When CaAgIn5 (P4/mmm) is calculated with DFT-r2SCAN, the bandwidth of hyperbolic dispersion is 0.00 eV and the ⟨ε2^inter⟩ (800–2500 nm) is 46.

We ran DFT-r2SCAN on HfTi2Mo (P4/mmm) and found that its bandwidth of hyperbolic dispersion is 0.00 eV and its ⟨ε2^inter⟩ (800–2500 nm) is 37.

We ran DFT-r2SCAN on Ca2Ir2ZnSn3 (Cm) and found that its bandwidth of hyperbolic dispersion is 0.00 eV and its ⟨ε2^inter⟩ (800–2500 nm) is 29.

When Mg3InSn2 (C2/c) is calculated with DFT-r2SCAN, the bandwidth of hyperbolic dispersion is 0.00 eV and the ⟨ε2^inter⟩ (800–2500 nm) is 66.

When SrNi4Zn8 (I4/mmm) is calculated with DFT-r2SCAN, the bandwidth of hyperbolic dispersion is 0.00 eV and the ⟨ε2^inter⟩ (800–2500 nm) is 27.

We ran DFT-r2SCAN on BaNiZn2 (Cmcm) and found that its bandwidth of hyperbolic dispersion is 0.00 eV and its ⟨ε2^inter⟩ (800–2500 nm) is 32.

We ran DFT-r2SCAN on Mg3Hf2Ni2 (Cmmm) and found that its bandwidth of hyperbolic dispersion is 0.00 eV and its ⟨ε2^inter⟩ (800–2500 nm) is 43.

When SrBi3 (Immm) is calculated with r2SCAN+rVV10, the bandwidth of hyperbolic dispersion is 0.00 eV and the ⟨ε2^inter⟩ (800–2500 nm) is 38.

When CaIr2Ga3 (Cmcm) is calculated with DFT-r2SCAN, the bandwidth of hyperbolic dispersion is 0.00 eV and the ⟨ε2^inter⟩ (800–2500 nm) is 41.

When Bi (Cmcm) is calculated with r2SCAN+rVV10, the bandwidth of hyperbolic dispersion is 0.00 eV and the ⟨ε2^inter⟩ (800–2500 nm) is 39.

We ran DFT-r2SCAN on Mg2Zn3Ga3 (Pmmm) and found that its bandwidth of hyperbolic dispersion is 0.00 eV and its ⟨ε2^inter⟩ (800–2500 nm) is 46.

When LaPd2SnAs (P4/nmm) is calculated with DFT-r2SCAN, the bandwidth of hyperbolic dispersion is 0.00 eV and the ⟨ε2^inter⟩ (800–2500 nm) is 32.

We ran DFT-r2SCAN on Sr5Pt2Zn5 (C2/m) and found that its bandwidth of hyperbolic dispersion is 0.00 eV and its ⟨ε2^inter⟩ (800–2500 nm) is 36.

We ran DFT-r2SCAN on Sr2Cu4AgGe3 (P-4m2) and found that its bandwidth of hyperbolic dispersion is 0.00 eV and its ⟨ε2^inter⟩ (800–2500 nm) is 32.

When Sc3Pt2Ga (P4/mmm) is calculated with DFT-r2SCAN, the bandwidth of hyperbolic dispersion is 0.00 eV and the ⟨ε2^inter⟩ (800–2500 nm) is 36.

When La5YCu6 (Immm) is calculated with DFT-r2SCAN, the bandwidth of hyperbolic dispersion is 0.00 eV and the ⟨ε2^inter⟩ (800–2500 nm) is 26.